Calculated properties

Crystal; Symmetry; Case; Functional; Remark; Result; experimental value
Cr2MoCo5; Cmmm; -; LDA; -; density of states within about 0.4 eV of the Fermi energy 1.336 states/eV per atom; -
Al₃CoRu₂(100) surface; P4/nmm; 4.1 Å thick; r2SCAN; doubtful; WF 4.62 eV; -
Li₂NaSb; Fm3̄m; -; HSE06; -; mean atomic volume 19.6 Å³/atom; -
MoWTa₂; P4/mmm; -; HSE06; -; "density of states within about 0.2 eV of the Fermi energy 0.614 states/eV per atom; mean Fermi velocity ⟨vF⟩ 7.684 10⁵ m/s"; -
SiSn(001) surface; I2₁3; H-terminated 10.7 Å slab; PBEsol; -; WF 4.07 eV; -
α-Li₃Sb; -; Hg-on-Li substitution (9-fold site), 4.17% Hg-doped; r2SCAN+rVV10; doubtful: the moment doesn't fit the electron count, so bands are partly filled on this k-mesh; "net spin magnetisation per cell 0.630 μB; largest atomic spin magnetic moment 0.085 μB"; -
Ti₄MgO₈; I4̄m2; -; PBEsol+U; doubtful: a missing or small moment may come from starting with too little spin, or none; density of states within about 0.4 eV of the Fermi energy 0.328 states/eV per atom; -
ZnTe; R3̄m; -; HSE06+D3; -; computed bandgap energy 1.61 eV; ZnTe (zincblende, F-43m): band gap 2.3 eV
Pt₂CoW; I4/mmm; Zr-on-W substitution, sublattice concentration 1/9; N12; doubtful: it includes the strain energy of another functional's geometry; energy of substitution -2.42 eV; -
Cu4ZnAl; C2/m; (010) surface, 7.0 Å film; HSE06; doubtful; density of states within about 0.2 eV of the Fermi energy 0.291 states/eV per atom; -
NaCdSb; P4/nmm; -; HSE06; -; "computed largest Eg near the Fermi energy 0.772 eV; computed electronic gap between occupied and empty levels 0.772 eV"; -
VIn₂O₅(001) surface; Cmcm; 10.3 Å thick; r2SCAN+D3(BJ)-ATM; -; VBM depth below vacuum 5.16 eV; -
Mg8Au3Sn2; Cmmm; (010) surface, 13.7 Å film; r2SCAN; -; WF 4.49 eV; -
InAl2Se3; C2/m; -; rev-vdW-DF2; -; ΔHf -0.63 eV per atom; -
PtAg3; P-6m2; Ni substituting for Pt, 1 in 9; PET-OMat-S (machine-learned potential); -; energy of substitution 0.65 eV; -
Rh₃Ta; -; film, in (0001) orientation,, with a thickness of about 11 Å; HSE12s; -; WF 4.71 eV; -